First-principles data

The (Vac_Ga + Si_Ga) complex in gallium arsenide (lowest-energy structure taken separately for each charge) was studied in DD-r2SCAN, where its relaxation volume in charge state -1 with the Fermi level at the valence band maximum equals -16.8 Å³, its relaxation volume in charge state -1 with the Fermi level at the conduction band minimum equals -35.1 Å³, its minimum dE_f/dε over defect orientations for biaxial tensile strain in the (001) plane, q = -1, EF at the VBM equals 81 meV/%, its upper bound over defect orientations of the formation energy change per unit tensile biaxial strain in the (001) plane, charge -1, Fermi level at VBM equals 101 meV/%, its minimum ∂E_form/∂ε over orientations, uniaxial tension along [110] with lateral relaxation, charge state -1, Fermi level at Ev equals 14 meV/% and its max ∂E_form/∂ε for [110] uniaxial stress, tension positive, maximum taken over orientations, charge state q = -1, εF = VBM equals 71 meV/%.

Within DD-PBE0 on HSE06 geometries, a Zn_Al center in aluminum nitride (defect charge 0, electron spin 1/2, point symmetry close to C_3v) is found to have a spin population summed over all Al atoms of 0.00 electrons, a spin population summed over all N atoms of 0.95 electrons and a spin population summed over all Zn atoms of 0.05 electrons.

Within HSE06-D3(BJ)//r2SCAN+rVV10, the etch step (*O)3SiF + HF(g) + HF(g) → (*O)2SiF2 + *OH + HF(g) (HF breaking the Si-O back bond, with a second HF as the proton's relay) on α-cristobalite SiO₂(101) with a surface NH₂ density of 4.9 nm⁻² (in-plane cell area of 1.63 nm²) (remark: r2SCAN+rVV10 missed its lab check on barriers; the surface is metastable, as it has a lower form) is found to have an activation energy Ea with respect to the adsorbed reactant state of 1.49 eV, a ΔETS vs. isolated reactants of 0.24 eV and an E(TS) − E(adsorbed products) of 0.49 eV.

The etch step (*Si)2(*SiBr)SiBr + H2O(g) → (*Si)2(*SiBr)Si(OH) + HBr(g) (H2O replacing Br) on dimerized Si(100)-(2×1) with one terminal Si-Br bond per dimer atom (in-plane cell area of 1.18 nm²) was studied in RPBE//r2SCAN+rVV10 (remark: r2SCAN+rVV10 missed its lab check on barriers; a higher saddle may lie on the way; the saddle covers only a later part of the step; the saddle may be that of another motion), where its activation energy Ea with respect to the adsorbed reactant state equals 0.77 eV, its ΔETS vs. isolated reactants equals 1.18 eV and its overall reaction barrier, taken as the greatest climb from any state to a later one on the energy profile including desorption equals 1.18 eV.

an As vacancy near the interface of Al2O3 on Ga-terminated GaAs(001) (1.7 Å into the GaAs from interface 1, the upper cation-terminated (001) face of GaAs against Al2O3, at a site bonded to 4 Ga) was studied in HSE06 (remark: one site in one model; one charge is only metastable; the defect moves or rebonds away from this site; includes a wider rearrangement of the stack; not converged with the cell's size; this method missed its lab check; includes rebonding), where its defect level above the GaAs VBM for a change of charge from -2 to -1 with atoms frozen in the initial-state geometry equals 0.30 eV, its ionic relaxation energy in charge state -1 after a vertical transition from charge state -2 equals 1.19 eV and its mass-weighted structural difference between the equilibrium geometries in charge states -1 and -2 equals 25.3 amu^½ Å.

Within r2SCAN, Ti on Zn's site in MgZn7Se8 (F-43m) (an ordered alloy, on the 4b site with 4 Se neighbours at a mean 2.47 Å) is found to have a Bader charge on Ti for defect charge state q = +2 of 1.73 e, a Bader charge on Ti for defect charge state q = +1 of 1.61 e and a Bader charge on Ti for defect charge state q = 0 of 1.35 e.

Within LC-ωPBE-D3(BJ)/SMD//B3LYP-D4, the aqueous cleavage of the Si-H bond of Si(OH)-H on an edge of a ten-atom cage cut from silicon and capped with H, as on a (100) face (a cluster model of silicon) by HF with H3O⁺ (3 extra explicit H2O, [preassociated etchant] = 1 M, associative mechanism) (remark: this method missed its lab check; the change with temperature is unreliable) is found to have a log10 of the pseudo-first-order Eyring rate constant per bond in s⁻¹ at 80 °C and 1 mol/L preassociated etchant of 0.2.

Within LAK on r2SCAN geometries, aluminum-doped ZnTe (F-43m) with a dopant concentration of 2.8×10²⁰ atoms/cm³ (1.56% of the zinc replaced) (periodic doping, neutral charge state, lattice vectors held at pristine r2SCAN+rVV10 values, SOC off) (remark: not checked against measurements) is found to have a Fermi velocity relative to that of the undoped band, corrected for supercell zone folding of 1, an unfolded spectral weight at the Fermi level of 97 %, an Al-projected weight of the band at EF of 3.5 % and a fraction of the band on the replaced host atom prior to doping, at the Fermi surface of 0.8 %.

the reaction CH3C(C)(O)O* → CH3C(O)O* + C* on Ir(100) was studied in optB88-vdW//rev-vdW-DF2 (remark: the same calculation in rev-vdW-DF2 missed its lab check), where its activation barrier relative to the adsorbed reactant equals 0.36 eV.

Within rev-vdW-DF2, HCO adsorbed on CH₂CHCHCH₂-precovered Mo(110) with 1.8 CH₂CHCHCH₂ per nm² (A = 1.12 nm²) (remark: the layer has a lower arrangement that the search missed) is found to have a d_min(C–Mo), adsorbate C to surface Mo of 2.14 Å, a d_min(O–Mo), adsorbate O to surface Mo of 2.09 Å, a r(C–H) within the adsorbate of 1.10 Å and a r(C–O) within the adsorbate of 1.43 Å.

Within HSE06-D3//r2SCAN+rVV10, Ru(EtCp)2 adsorbed on bare wurtzite ZnO(10-10) (coverage 0.54 per nm², intact) (remark: not checked against measurements) is found to have an E_slab+ads − E_slab − E_ads,free of -1.47 eV.

Within HSE06, the (La_Hf + C_O) complex in ferroelectric orthorhombic hafnium oxide (charge 0, spin 1/2, on the O site with 4 Hf at a mean 2.18 Å, about C1 symmetry, nucleus: Hf with 6 O at 2.05 to 2.17 Å and 1 C at 2.57 Å, 2.57 Å from the atom with the most spin) (remark: the electron may be partly the host's own; the isotropic part lacks core polarization) is found to have a Hf-177 isotropic HFCC of 55.9 MHz and an axial part (A∥ − A_iso)/2 of the ¹⁷⁷Hf hyperfine tensor of 7.96 MHz.

One P atom captured by the Si monovacancy in niobium disilicide (P6₂22) (5 Nb and 7 Si around P, counting Si vacancy formation relative to pure Si, P supplied by PH₃ with loss of H₂) was studied in r2SCAN (remark: not checked against measurements), where its E_sol (no ZPE) equals -0.12 eV and its zero-point-corrected energy of solution ΔE_sol equals -0.31 eV.

interstitially incorporated Nb in amorphous Pd₈₀Si₂₀ (largest interstitial voids as initial sites, relaxed, arithmetic mean over sites) was studied in PBEsol on r2SCAN geometries (remark: not checked against measurements; a learned potential made the glass; other atoms move most in some hops), where its transition-state solution energy for the easiest hop, relative to bulk niobium equals 0.96 eV.

The band of the Ru-C stretch of C bonded to O and Ru (one mode per cell) at the reacting site before the step W(CO)5* → W(CO)4* + CO* (earlier: W(CO)6 dissociates at its bond to CO) on pristine Ru(0001) slab (simulation cell of 1.0 nm²) was studied in r2SCAN+rVV10 (remark: such values missed their lab check in r2SCAN+rVV10), where its vibrational frequency in the harmonic approximation equals 489 cm-1.

Within DD-r2SCAN, Fe on Ga's site next to interstitial H in beta-Ga2O3 (C2/m) (on the Ga site with 6 O neighbours at a mean 2.00 Å, net spin 4 μB at charge +2 and 5 μB at charge +1) (remark: the pair isn't bound at some charges; the host also self-traps holes; such values missed their lab check) is found to have a vertical absorption energy for exciting a valence band electron to the defect at charge +2 of 1.74 eV.